Computed values

amorphous SiO$_2$ with 4.1 OH/nm², RuO4 adsorbed on a full inhibitor layer of methanesulfonic acid (bound by MeSO3H + OH* → CH3SO3* + H2O; 3.4 per nm²), surface cell area 1.45 nm², p = 10 Pa
functional: transition-state theory on rev-vdW-DF2//r2SCAN+rVV10
remark: not checked against measurements; one patch of a glass that a learned potential made; the slab has a lower form; with estimated vibrations
log10 of the equilibrium fractional coverage of the molecular (non-dissociated) precursor state at 250 °C, ignoring its reactions: -8.4

diamond cubic Si (Fd-3m), interstitial N, net spin 1 μB at charge 0 and 0 μB at charge -1, in a metastable form at charge -1
functional: DFT-HSE06
acceptor ionization energy (0/-1): 1.04 eV
E$_c$ − ε(0/-1): 0.10 eV

rearranged configuration of a-Al$_2$O$_3$ with surface OH after HF adsorption at 0.9 molecules/nm², surface area of 1.11 nm² per cell
functional: r2SCAN+rVV10
remark: a rebuilt layer, which a real surface needn't reach; from a provisional projection; one patch of a glass that a learned potential made
avg. ICOHP (Al–O back bonds, intact), before modification, surface Al binding 1 added F: -5.53 eV
post-modification mean ICOHP of surviving back bonds to O at surface Al bonded to 1 added F: -5.59 eV

tetragonal ZrO$_2$:Y,Nb (P42/nmc, 6.25% Y and 6.25% Nb relative to all cations), fully relaxed Zr$_{28}$Y$_2$Nb$_2$O$_{64}$ supercell, one special quasi-random structure
functional: DFT-PBEsol
remark: the same calculation in r2SCAN+rVV10 missed its lab check
one third of the trace of the static dielectric tensor at fixed strain: 46.7
lowest principal static κ at fixed strain: 22.2
intermediate principal static dielectric constant (strain-clamped): 53.2
maximum principal static dielectric constant, strain-clamped: 64.7

atomic Cl adsorbed on TiN(111), with a full layer of F in the places of the next N, 1.08 adsorbates per nm²
functional: vdW-DF2
remark: an idealized termination; a bond of the surface opens
shortest adsorbate–surface Cl–Ti distance: 2.54 angstrom

hexagonal La$_2$O$_3$ (No. 164), Al-for-La substitution, charge-state-specific ground-state geometry
functional: DD-r2SCAN
remark: not checked against measurements
relaxation volume at charge -1, Fermi level at the top of the valence band: -2.4 Å^3
trace of the relaxation volume tensor for q = -1, E$_F$ at the CBM: -2.9 Å^3

Mg–Ta pair (neutral atoms, isolated), head-on impact, CM-frame energies, lowest electronic state obtained
functional: scalar-relativistic CCSD(T)
remark: not checked against measurements; lacks spin-orbit coupling, which matters here
distance of closest approach at 3 eV: 2.000 angstrom
distance of closest approach at 10 eV: 1.642 angstrom
distance of closest approach at 30 eV: 1.320 angstrom
distance of closest approach at 100 eV: 1.019 angstrom

gas-phase reaction TaBr$_5$ + HI → TaBr$_4$I + HBr
functional: PBE0-D3(BJ)//ωB97X-D3(BJ)
remark: the same calculation in ωB97M-V missed its lab check on transition metals' reaction enthalpies
ΔH$_{rxn}$ at 298 K: 8.9 kJ/mol

a-In–Ga–Zn–O with cation ratio In:Ga:Zn = 1:1:2, Zn atom (bonded to 4 O at 1.91 to 2.02 Å), quenched, defect-free, sample ID 5
functional: LAK on r2SCAN geometries
remark: such values missed their lab check; a learned potential made the glass
zinc-67 quadrupolar coupling C_Q: 17.5 MHz

InGaZnO$_4$ (amorphous, low density, 4.75 g/cm³), mean spectrum of 8 random O atoms, melt-quench model no. 4, without defects, 1 eV smearing, energy calibration from the experimental ZnO peak position
functional: r2SCAN with a full core hole
remark: not checked against measurements; a learned potential made the glass
absorption cross-section at the only O K-edge peak: 0.96 Mb

V_O defect in amorphous In-Ga-Zn oxide, In/Ga/Zn = 2/1/2, N = 161 atoms, sample 4, E$_F$ − E$_{CBM}$ = 0, with respect to ½O$_2$
functional: DFT-r2SCAN
remark: a learned potential made the glass; not checked against measurements; corrected for the glass's own relaxation
formation plus migration energy for long-range diffusion, from the lowest-energy site, charge state +2: 2.98 eV

β-Si$_3$N$_4$(0001) with mixed OH/NH termination (6.0 and 6.0 groups per nm², respectively), reaction O-H* + MoCp2H2 → O-MoH(C5H5)2* + H2 (MoCp2H2 = bis(cyclopentadienyl)dihydridomolybdenum), surface cell area 1.50 nm², p = 10 Pa
functional: transition-state theory on r2SCAN+rVV10
remark: this method missed its lab check on sticking probabilities; the slab has a lower form; with estimated vibrations
Arrhenius activation energy referenced to the adsorbed state at 250 °C: 1.65 eV
log10 A (s⁻¹), reaction from the adsorbed state, 250 °C: 13.2
log k (base 10, k in s⁻¹) for the surface reaction from the adsorbed state at 250 °C: -2.7
lg(k$_{rev}$/s⁻¹), T = 250 °C: -1.0
log10 of the reaction probability at 250 °C: -12.9

the aqueous oxidation of the Ge-Ge bond of Ge(GeH3)(SiH3)(OH)-GeH3 (a cluster model of SiGe) by peracetic acid, 3 further explicit waters, etchant at 1 mol/L, one-step oxidation
functional: ωB97M-V/C-PCM//B3LYP-D4
remark: this method missed its lab check
G(reactant complex) − G(separated reactants) at 25 °C: 28.7 kJ/mol
G(product complex) − G(separated reactants) at 25 °C: -348.5 kJ/mol

amorphous In-Zn-O with In:Zn = 1:1, In atom (neighbours O at 2.11, 2.14, 2.18, 2.23 and 2.32 Å; nearest metal Zn at 3.03 Å; 4.65 Å from the defect) at an O vacancy (charge +1; the missing O was bonded to 2 In and 1 Zn; nearest metals In at 1.9 Å, In at 2.0 Å, Zn at 2.1 Å, Zn at 3.4 Å and Zn at 3.4 Å)
functional: DFT-r2SCAN
remark: not checked against measurements; a learned potential made the glass; it may ionize in a larger cell; this method's Ga and In couplings were 30 to 70% too small in two measured radicals; the isotropic part lacks core polarization; this form is never the stable one in HSE06
A$_{iso}$(¹¹⁵In): 166 MHz
smallest-magnitude eigenvalue of the In-115 hyperfine matrix: 163 MHz
middle eigenvalue of the In-115 hyperfine matrix (ordered by magnitude): 163 MHz
principal value of A(¹¹⁵In) with the largest magnitude: 172 MHz

bare W(110) slab, reaction [C5H13O2Si]* + Ru(tmm)(CO)3 → [C5H13O2Si]Ru(tmm)(CO)2* + CO (Ru(tmm)(CO)3 = tricarbonyl(trimethylenemethane)ruthenium) at a full inhibitor layer of trimethoxy(propyl)silane (bound by Si(nPr)(OMe)3 → SiC5H13O2* + CH2O* + ½ H2; 2.0 per nm²), A = 1.48 nm² per cell
functional: r2SCAN+rVV10
remark: an unconfirmed saddle
q$_{Bader}$ of the reacting O atom at the transition state: -1.39 e
q$_{Bader}$ of the reacting Ru atom at the transition state: 0.86 e
q$_{Bader}$ of the reacting C atom at the transition state: 1.18 e

Ru(0001), with a quarter layer of O in hcp hollows (2×2), C atom (bonded to H and 2 C; one of 4 alike) of intact adsorbed benzotriazole, coverage 0.99 per nm²
functional: r2SCAN ΔSCF on r2SCAN+rVV10 geometries
remark: its lab check passed, but had no case like this
C 1s binding energy (referenced to the Fermi level, calibrated to one measured line): 283.96 eV

the gas-phase dissociative electron attachment e⁻ + SiCl(NH2) → SiCl + NH2⁻
functional: CCSD(T)//ωB97X-D3(BJ)
remark: not checked against measurements
thermochemical onset at 0 K: 3.77 eV

Si$_2$N$_2$O (No. 36), missing O atom paired with an Al-for-Si substitution, charge 0, spin 1/2, about C1 symmetry, nucleus: N with 3 Si at 1.71 to 1.74 Å, 1.71 Å from the atom with the most spin, the 3rd highest in isotropic coupling's size of 3 such
functional: DFT-HSE06
remark: this charge is never the stable one
isotropic hyperfine parameter A$_{iso}$ of ¹⁴N: 17.6 MHz
dipolar hyperfine coupling T of ¹⁴N (A∥ = A$_{iso}$ + 2T): 3.74 MHz
C$_Q$(¹⁴N): -2.07 MHz
asymmetry parameter η: 0.21
atomic spin population (Voronoi partitioning): 0.071 electrons
net s-electron spin within the atom's projector augmented-wave sphere: 0.007 electrons

bromine-modified NiSi(010) (initially bare, 10.6 adsorbed Br/nm², Pnma indexing with b as the smallest lattice constant), surface area of 1.13 nm² per cell
functional: r2SCAN+rVV10
remark: a rebuilt layer, which a real surface needn't reach; from a provisional projection; the starting surface has a lower form
mean ICOHP prior to modification of the retained back-bonds to Ni and Si neighbours, for surface Si later bound to 1 newly introduced Br: -2.10 eV
ICOHP averaged over the intact back bonds from surface Si carrying 1 added Br to its Ni and Si neighbors, after modification: -2.29 eV

gas-phase reaction TiCl4 + NH3 → TiCl3(NH2) + HCl
functional: PBE0-D3(BJ)
remark: not checked against measurements; the barrier from the reactants' complex may be much higher
one-step enthalpic barrier at 298 K, measured from the isolated reactants: 69.1 kJ/mol
activation entropy at 298 K and 1 bar for a single step, relative to separated reactants: -130 J/(mol K)

H–S pair (neutral atoms, isolated), lowest state found, E(AB) − E(A) − E(B)
functional: scalar-relativistic r2SCAN
remark: not checked against measurements
pair interaction energy at an interatomic distance of 0.6 Å: 33.49 eV
pair interaction energy at an interatomic distance of 0.7 Å: 17.46 eV
pair interaction energy at an interatomic distance of 0.8 Å: 7.951 eV
pair interaction energy at an interatomic distance of 0.9 Å: 2.359 eV
pair interaction energy at an interatomic distance of 1 Å: -0.857 eV
pair interaction energy at an interatomic distance of 1.1 Å: -2.622 eV

F⁻ production by DEA to gas-phase SiFClI with SiClI as the neutral fragment
functional: B2GP-PLYP-D3(BJ)//ωB97X-D3(BJ)
remark: not checked against measurements
thermochemical onset at 0 K: 1.33 eV

gaseous (allyl)(cyclopentadienyl)palladium (PdCp(allyl)), C atom (bonded to H, 2 C and Pd; C-C 1.42 Å, C-Pd 2.06 Å), molecule in isolation
functional: HSE06 ΔSCF on r2SCAN+rVV10 geometries
remark: its lab check passed, but lacked some of these elements
C 1s core ionization energy (vacuum-level reference, calibrated using one measured peak): 290.87 eV
C 1s CLS relative to C coordinated to 4 H in an isolated CH$_4$ molecule: 0.03 eV

a-In–Ga–Zn–O with cation ratio In:Ga:Zn = 3:1:2, In atom (bonded to 6 O at 2.09 to 2.35 Å), quenched, defect-free, sample ID 7
functional: r2SCAN with semicore states
remark: such values missed their lab check, which had only other elements; a learned potential made the glass
C_Q(¹¹⁵In): -292 MHz

C (Fd-3m), interstitial Pd
functional: r2SCAN with HSE06 band edges
remark: a lower state may be missing; not converged with the cell's size; less sure for a partly filled d or f shell; an unsure finite-size correction; the host's gap may be too narrow
ε(+2/+1) − E$_v$: 0.54 eV
E$_c$ − ε(+2/+1): 4.75 eV

Cu3Au-type PtCu$_3$, J ∥ [100] on (001), single crystal, Fuchs-Sondheimer-type diffuse surfaces with p = 0
functional: r2SCAN + a Boltzmann size-effect model
remark: not checked against measurements; its bulk resistivity comes from a calculation that missed its lab check
square-wire resistivity at 295 K and 5 nm linewidth: 17.1 μΩ-cm
square-wire resistivity at 295 K and 10 nm linewidth: 10.4 μΩ-cm
square-wire resistivity at 295 K and 20 nm linewidth: 6.83 μΩ-cm

the gas-phase insertion GaF3 + SiH2 → Ga(SiH2F)F2
functional: CCSD(T)//ωB97X-D3(BJ)
ΔH$_{rxn}$ at 298 K: -302.4 kJ/mol

an O vacancy near the interface of amorphous Al2O3 on bixbyite In2O3(001), 4.7 Å into the bixbyite In2O3 from interface 1, total charge 0, reaction: the O vacancy + H2 → 2 H on its cations
functional: HISS
remark: one path at one site in one model; an end point may not be fully relaxed; not checked against measurements
transition-state energy, E$_{TS}$, with the bare neutral site and H$_2$ in the gas phase as the energy zero: 1.74 eV
ΔE$_{FS}$ vs. neutral site + H$_2$(g): 0.11 eV

ZnSe (No. 216), (111) ISF, hole concentration 10×10²⁰ cm⁻³
functional: DFT-r2SCAN
remark: not checked against measurements
fault energy per unit area: 19.6 mJ/m²

amorphous In-Ga oxide (In:Ga = 1:1), O atom (bonded to 3 In; to 4 In without the defect; 2.69 Å from the defect) at an O vacancy holding one H (charge -1; as H on metal; the missing O was bonded to 3 In; nearest metals In at 1.6 Å, In at 2.1 Å, Ga at 3.1 Å, In at 3.5 Å and In at 3.6 Å)
functional: LAK on r2SCAN geometries
remark: such values missed their lab check; a learned potential made the glass; it may ionize in a larger cell; metals trap two of the electrons, and in HSE06 such forms are almost never as stable as charge +1
nuclear quadrupole coupling constant C_Q of ¹⁷O: 4.25 MHz

amorphous In-Ga-O with In:Ga = 1:5, Ga atom (neighbours O at 1.83, 1.85, 1.86 and 1.93 Å; nearest metal In at 3.00 Å; 4.41 Å from the defect) at an O vacancy holding two H (charge +1; as H2; the missing O was bonded to 3 Ga; nearest metals Ga at 2.2 Å, Ga at 2.2 Å, Ga at 2.5 Å, In at 3.5 Å and Ga at 3.7 Å)
functional: LAK on r2SCAN geometries
remark: not checked against measurements; a learned potential made the glass; it may ionize in a larger cell; the isotropic part lacks core polarization; this form is never the stable one in HSE06
A$_{iso}$(⁶⁹Ga): 163 MHz
gallium-69 principal hyperfine value of least magnitude: 159 MHz
intermediate-magnitude principal component of the gallium-69 hyperfine interaction: 159 MHz
largest-magnitude ⁶⁹Ga A-tensor principal component: 170 MHz

F on O's site in amorphous In-Ga-Zn oxide (In:Ga:Zn = 10:1:1), at an O site originally bonded to Ga at 1.86 Å, In at 2.18 Å, In at 2.24 Å, In at 2.28 Å
functional: DD-PBE0
remark: a learned potential made the glass; not checked against measurements; one site in one model; includes a lasting rearrangement of the glass
E$_c$ − ε(+1/-1): -0.57 eV